Computed values

Compound & Space group & Method & Remark & Formation energy from the elements [eV/atom] \\
\hline
Co$_{2}$Mg$_{4}$SrY & No. 38 & LDA & doubtful: it includes the strain energy of another functional's geometry & 0.06 \\
PbS$_{5}$Zn$_{4}$ & No. 119 & PET-OMat-S (machine-learned potential) & - & -0.68 \\
CoInRh$_{2}$ & No. 139 & PBEsol & - & -0.04 \\
C$_{3}$Ge$_{2}$Si$_{2}$Sn & No. 1 & r2SCAN & - & 0.35 \\
Cu$_{6}$S$_{8}$SnTe & No. 216 & PBEsol & - & -0.12 \\
GaIn$_{5}$Se$_{6}$ & No. 8 & LDA & doubtful: it includes the strain energy of another functional's geometry & -0.50 \\
AlIn$_{2}$P$_{3}$ & No. 63 & r2SCAN & doubtful: it includes the strain energy of another functional's geometry & -0.16 \\
O$_{4}$Sr$_{2}$W & No. 139 & PBEsol & - & -2.58 \\